Simulation summary

PBE0-D3(BJ)/SMD//B3LYP-D4 predicts that acid hydrolysis of the Si–H bond in SiH$_{3}$-H by aqueous H$_{3}$O⁺ (3 additional explicit water molecules, 1 M etchant, direct pathway without adduct formation) (remark: this method missed its lab check; probably too high, as the hydronium must stay beside the bond) has a free energy of the pre-reaction complex with respect to the isolated reactants at 25 °C of 27.6 kJ/mol, a relative Gibbs free energy of the TS for Si–O formation, Si–H cleavage and 3 H transfers at 25 °C (separated reactants = 0) of 124.2 kJ/mol and a free energy of the product complex with respect to the isolated reactants at 25 °C of -10.4 kJ/mol. rev-vdW-DF2//r²SCAN+rVV10 predicts that PH3 adsorbed on amorphous Si3N4 with 4.3 F and 4.3 NH per nm² (coverage 0.86 per nm², intact) (remark: not checked against measurements; one small patch, and a learned potential made the glass; the surface is metastable, as it has a lower form) has an E$_{slab}$+ads − E$_{slab}$ − E$_{ads}$,free of -0.34 eV. HSE06//r²SCAN+rVV10 gives the clean (001) surface of anatase TiO$_{2}$ with 5.5 O nm⁻² exchanged for Br at a ratio of 2 Br per O (surface unit cell of 1.28 nm²) (remark: a rebuilt layer, which a real surface needn't reach; the starting surface has a lower form) a ΔE$_{vac}$ vs. the unmodified surface (referenced to the potential deep in the slab) of 1.70 eV. DFT-r2SCAN gives an extra La atom in amorphous SiOₓ with x = 1.75 (charge +1, mean over cells' lowest sites) (remark: the glass is a bond-switching model) a N↑ − N↓ of 0.0 Bohr magnetons. DFT-r2SCAN gives ZnO (P63mc) (wurtzite structure, in compression along [2-1-10], other stresses relaxed) (remark: past the first instability in r2SCAN) a smallest zinc–oxygen separation at maximum stress between atoms that were neighbours at zero strain of 1.92 Å and a maximum Zn–O bond length at peak stress (bonds as defined in the unstrained crystal) of 1.96 Å. optB88-vdW//rev-vdW-DF2 gives the reaction RhCl(CO)* → Rh(CO)* + Cl* on Rh(100) (remark: this method puts whole depositions too far uphill) a reaction energy with each species adsorbed separately of 0.06 eV. DFT-PBEsol gives Ni at the [$\bar{1}$11] Σ13 (431) symmetric tilt grain boundary in fcc Cu (1 solute atom per 0.98 nm²) (remark: only its sign in r2SCAN was checked against measurements) a Δ(2γ_int) per solute atom in the Rice-Wang model, solute at its most stable site on either fracture surface (negative = embrittling) of -0.01 eV. r²SCAN+rVV10 predicts that interstitial Mg in BiSbTe3 (P2/m) (an ordered alloy) has a shortest Mg–Te bond length, q = +2 of 2.91 Å. LAK ΔSCF on r²SCAN geometries predicts that an O atom (neighbours Zn at 1.88 Å (which has 3 O), Zn at 1.96 Å (4 O), Zn at 2.00 Å (4 O), Zn at 2.08 Å (4 O)) in Ga-Zn-O in the amorphous phase (Ga:Zn at. ratio 1:5) (quenched sample no. 4, free of defects) (remark: not checked against measurements; a learned potential made the glass) has a core-electron binding energy shift ΔCEBE of O 1s from the O mean in the defect-free film of 0.28 eV. RPBE//rev-vdW-DF2 gives the bond-breaking step Ir(CH$_{2}$CHCH$_{2}$)(CO)$_{3}$* → Ir(CH$_{2}$CHCH)(CO)$_{3}$* + hydrogen adatom on iridium (111) with a preadsorbed CH$_{2}$CHCH$_{2}$ density of 3.1 nm⁻² (1.61 nm² surface supercell) (remark: the barrier may be far too high, as the path may not begin at the reactant's lowest pose; it binds differently on the clean surface) an E$_{TS}$(covered) − E$_{TS}$(clean), both relative to the gas phase of 2.26 eV. DFT-r2SCAN gives an ordered alloy with Ga substituting for 1 of 16 Ge atoms in germanium (Ge) (Fd$\bar{3}$m, No. 227) (Ge$_{15}$Ga (R3m), uncharged cell, stretched in the [111] direction with all other strains free to relax) a σ$_{true}$ (tension, ε = 15%) of 14.1 GPa, a σ$_{true}$ (tension, ε = 17.5%) of 14.8 GPa, a σ$_{true}$ (tension, ε = 18.6%) of 14.9 GPa, a σ$_{true}$ (tension, ε = 20%) of 14.8 GPa and a σ$_{true}$ (tension, ε = 22.5%) of 14.0 GPa. DD-RSH-CAM gives gold replacing molybdenum in α-molybdic anhydride a shortest Au–O bond length, q = -4 of 2.02 Å, a displacement of Au from the lattice site in charge state -4 of 0.09 Å, a shortest Au–O bond length, q = -5 of 2.02 Å and a displacement of Au from the lattice site in charge state -5 of 0.97 Å. DFT-r2SCAN gives an O atom (bonded to 1 In and 4 Zn; 3.30 Å from the defect) at an O vacancy with one H 2.2 Å away (charge -1; as H on metal; the missing O was bonded to 1 In and 3 Zn; the metals nearest to the vacant site are Zn at 1.6 Å, In at 1.9 Å, Zn at 2.1 Å, Zn at 2.2 Å and Zn at 3.2 Å) in amorphous In-Zn oxide (In:Zn = 1:3) (remark: such values missed their lab check; a learned potential made the glass; the structure isn't a minimum in HSE06; it may ionize in a larger cell; metals trap two of the electrons, and in HSE06 such forms are almost never as stable as charge +1) a C_Q (e²qQ/h) of ¹⁷O of 1.92 MHz and a η$_{Q}$ of 0.53. RPBE//r²SCAN+rVV10 predicts that the etch step (*O)3SiF + H2O(g) → (*O)2SiF(OH) + *OH (H2O breaking the Si-O back bond; biaxially strained by +4%) on hydroxylated α-cristobalite SiO$_{2}$(101) (4.9 OH/nm², single silanols) (1.76 nm² supercell) (remark: not checked against measurements; the reference surface relaxed to a lower form) has an initial-state adsorption energy E$_{ad}$ (negative for binding) of -0.40 eV, an E(product) − E(separated reactants) of 0.70 eV and a reaction energy ΔE at the best site identified (product minus isolated reactants) of 0.28 eV. DFT-r2SCAN predicts that Si on In's site next to Si on In's site in bixbyite In2O3 (Ia-3) (in its lowest form at each charge) (remark: not checked against measurements) has a relaxation volume (charge state +2, electron reservoir at the VBM) of -17.9 Å3, a relaxation volume in charge state +2 with the Fermi level at the conduction band minimum of -7.1 Å3, a biaxial strain coefficient of the defect formation energy ((001) plane, tensile positive), lowest value over all orientations, charge state +2, Fermi energy at the valence-band edge of 79 meV/%, a largest (most positive) strain derivative of the formation energy among defect orientations, (001) biaxial tension, charge state +2, Fermi level at the valence band maximum of 287 meV/%, a dE_f/dε for uniaxial stress ∥ [110] (ε > 0 in tension, q = +2, E$_{F}$ = E$_{VBM}$, min. over orientations) of -32 meV/% and a max ∂E$_{form}$/∂ε for [110] uniaxial stress, tension positive, maximum taken over orientations, charge state q = +2, ε$_{F}$ = VBM of 122 meV/%. r²SCAN+rVV10//rev-vdW-DF2 predicts that the reaction Al(dmap)(CH3)* → Al(CH3)* + dmap* on Al-terminated NiAl(100) (dmap: 1-dimethylamino-2-propoxide) (remark: this method puts whole depositions too far uphill) has a reaction energy with each species adsorbed separately of -0.56 eV. DFT-r2SCAN gives an O atom (bonded to 1 Ga and 3 Zn at 1.88 to 2.04 Å) in Ga-Zn-O in the amorphous phase (Ga:Zn at. ratio 1:2) (quenched sample no. 4, free of defects) (remark: such values missed their lab check; a learned potential made the glass) a C_Q (e²qQ/h) of ¹⁷O of -3.44 MHz and a η$_{Q}$ of 0.30. ωB97X-D3(BJ) gives an intermediate of the gas-phase ligand exchange WOF4 + AlI3 → WOF3I + AlFI2 (singlet, with both the old and the new bonds, off the path) a ΔS with respect to the free reactants at 298 K and 1 bar of -171.0 J/(mol K) and a Σq_Hirshfeld (atoms of reactant 1) of 0.04 e. DFT-HSE06 gives yttrium replacing zirconium in ordered Hf$_{0.5}$Zr$_{0.5}$O$_{2}$ (Pc, No. 7) (polar orthorhombic phase, Hf and Zr in alternate (001) planes, charge +1, spin 1, about C1 symmetry, nucleus: Hf with 7 O at 2.05 to 2.22 Å, 3.69 Å from the atom with the most spin) (remark: a lower, rearranged state exists; the isotropic part lacks core polarization) an isotropic hyperfine coupling constant of ¹⁷⁷Hf of -11.1 MHz and an axial part (A∥ − A$_{iso}$)/2 of the ¹⁷⁷Hf hyperfine tensor of 0.35 MHz. ωB97M-V/C-PCM//B3LYP-D4 gives the aqueous cleavage of the Sn-O bond of Sn(CH3)2(OH)-OSn(OH)2CH3 (a cluster model of a tin-oxo resist) by HF2⁻ (3 further explicit waters, etchant at 1 mol/L, a path on which the metal first binds the new group) (remark: this method missed its lab check; includes the metal's uptake of water; the metal may hold too few waters; forms with a further bridge, which can be much lower, were left out) a free energy of the pre-reaction complex with respect to the isolated reactants at 25 °C of -5.2 kJ/mol, a G$_{rel}$ of the Sn–F bond-forming, H-transfer transition state TS1 (25 °C, zero at separated reactants) of 9.5 kJ/mol, a G(first intermediate) − G(separated reactants) at 25 °C (intermediate with the bond intact and a new non-water group on the metal) of -31.4 kJ/mol, a second-intermediate free energy referenced to the free reactants (bond not yet broken, entering group other than water bonded to the metal, 25 °C) of -46.7 kJ/mol, a TS3 Gibbs energy vs. free reactants (2 H transfers, 25 °C) of -2.7 kJ/mol and an IM3 free energy (ΔG) measured from the separate reactants at 25 °C with a new group other than water attached to the metal before bond cleavage of -51.1 kJ/mol. r²SCAN+rVV10 predicts that the reaction Si-O + NH3 → Si-NH2 + H-O of one molecule with one Si-O bond in non-crystalline Zn$_{2}$SiO$_{4}$ (at the barrier top, for a typical 1.63 Å bond whose attacked Si has 4 O neighbours and whose leaving O has 1 Si and 2 Zn neighbours at 124° and 129° to the bond) (remark: a learned potential made the glass; other bonds change too; the attacked bond doesn't fully break) has an imaginary-mode wavenumber with the rest of the host held rigid of 179 cm^-1, a distance of the departing oxygen atom from the attacked silicon atom of 1.78 Å, a distance between the attacked Si and the N of the molecule of 2.27 Å, a distance of the transferred hydrogen atom from the molecule's nitrogen atom of 1.58 Å and a d(O_leaving–H_transferred) of 1.03 Å. DFT-HSE06 gives calcium replacing yttrium complexed with fluorine replacing oxygen in C-type yttrium sesquioxide (charge +1, spin 1/2, on the Y site with 6 O at a mean 2.28 Å, about C1 symmetry, nucleus: Y with 6 O at 2.16 to 2.55 Å, 2.55 Å from the atom with the most spin) (remark: the isotropic part lacks core polarization) a ⁸⁹Y HFC principal value (smallest in magnitude) of 5.06 MHz, an intermediate-magnitude principal component of A(⁸⁹Y) of 11.1 MHz and a largest-magnitude principal value of the ⁸⁹Y hyperfine tensor of 11.2 MHz. harmonic transition-state theory on rev-vdW-DF2 predicts that bond scission in Mo(NH)(CO)$_{4}$* to give Mo(NH)(CO)$_{3}$* and CO* on a β-Mo$_{2}$N(001) slab terminated by Mo and N atoms (remark: this method missed its lab check on barriers; an earlier saddle may be higher) has a base-10 logarithm of the forward reaction rate constant in s⁻¹ at 200 °C of 11.6, a base-10 logarithm of the forward reaction rate constant in s⁻¹ at 300 °C of 11.7, a base-10 logarithm of the forward reaction rate constant in s⁻¹ at 400 °C of 11.8 and a log10 of the reverse rate constant in s⁻¹ at 300 °C, per site at unit coverages of 8.4. ωB97M-V/SMD//B3LYP-D4 with no outer waters and a literature proton hydration energy gives the loss of H⁺ and 2 H$_{2}$O from [Bi(C$_{2}$O$_{4}$)(H$_{2}$O)$_{6}$]⁺ in water to give [Bi(C$_{2}$O$_{4}$)(OH)(H$_{2}$O)$_{3}$] (ligand, in any protonation state: oxalate) (remark: this method missed its lab check; the method's mean absolute error on like measurements is 4.1 log units) an acid ionization constant (pK_a) at 25 °C of -2.2 and a standard reaction free energy ΔG° at 25 °C of -12.6 kJ/mol.